Task: estimate the r2SCAN+rVV10 result for Fm-3m Al(111) on R-3m TlBiS2(10-14), fit 2 (remark: this method failed a lab check: work of separation).
Answer: work of separation 0.820 J/m²

Q: What does r2SCAN+rVV10 give for the bcc Mo (100)/cubic Mo3Si (100) interface?
A: The work of separation is 5.00 J/m², the shortest distance across is 2.45 Å and the contact potential is -0.0137 eV.